oxygen vacancy with incorporated sulfur near the interface between amorphous HfO₂ and the amorphous In₂O₃ beneath it, 2.0 Å into the amorphous HfO2 from interface 1 | r²SCAN (remark: one site in one model; a lower state of another sort isn't counted; a lower structure may be missing; includes a wider rearrangement of the stack; not checked against measurements) | S binding energy with E_F at the valence band edge of a-In₂O₃ (free-atom reference, positive = bound) 7.26 eV | E_bind of S (isolated-atom reference, positive = stable against loss of the atom), E_F at mid-gap of amorphous In₂O₃ 5.01 eV
Si_db + S (site back-bonded to three Si) near the interface of a HfO₂ film on a Si(001) substrate, 0.6 Å into the Si from interface 1, the upper (001) face of Si against HfO2 | HISS (remark: one site in one model; a nearby site is lower; a lower state of another sort isn't counted; the site was built around H, so may be tight; a lower structure may be missing; the passivant also bonds to other atoms; includes a wider rearrangement of the stack; not checked against measurements) | sulfur binding energy (positive when bound, relative to the free atom) for a charge-conserving reaction at q = +1 3.50 eV
C dangling bond (backed by three C, a C on a Si site of the top layer) with added S near the interface of SiO2 on the polar faces of 4H-SiC (model 4), 1.1 Å into the 4H-SiC from interface 1, the Si face, (0001), of 4H-SiC against SiO2 | HSE06 (remark: one site in one model; the site was built around H, so may be tight; a lower structure may be missing; a nearby site is lower; a lower state of another sort isn't counted; its depth differs with its charge; not checked against measurements) | sulfur binding energy (positive when bound, relative to the free atom) for a charge-conserving reaction at q = +1 0.57 eV | BE vs. free S atom (E_F at 4H-SiC VB edge, positive = bound) 0.57 eV
oxygen vacancy with incorporated sulfur near the interface between amorphous SiO₂ and the amorphous InGaZnO₄ beneath it, 5.6 Å into the amorphous SiO2 from interface 1 | HSE06 (remark: one site in one model; a lower state of another sort isn't counted; not checked against measurements) | E_bind of S (isolated-atom reference, positive = stable against loss of the atom), E_F at mid-gap of amorphous InGaZnO₄ 1.37 eV | binding energy with respect to atomic S (positive = exothermic binding) at E_F = E_C of amorphous InGaZnO₄ 2.78 eV
N vacancy with added S near the Al₂O₃/GaN(0001) interface, 1.5 Å into the GaN from interface 1, the Ga face, (0001), of GaN against Al2O3 | HISS (remark: one site in one model; its depth differs with its charge; not checked against measurements) | sulfur binding energy (positive when bound, relative to the free atom) for a charge-conserving reaction at q = -1 2.85 eV